Simulation summary

| crystal | symmetry | theory | ΔE (vs. P-31m phase) [meV atom⁻¹] |
|---|---|---|---|
| Fe2N | P-3m1, No. 164 | PET-OMat-S (machine-learned potential) | 110.8 |